Computed values

At the DFT-PBEsol level, ordered Ge0.25Si0.75 (#31) shows a lattice constant a of 3.882 Å, a lattice parameter b of 7.758 Å, a unit cell dimension c of 5.482 Å, a ρ of 3.156 g/cm3, an average nearest-neighbour interatomic distance of 2.361 Å and a minimum first-shell distance around Ge of 2.390 Å. At the DFT (LDA) level, AgCu5Cl6 (#156) shows a K0 of 67 GPa.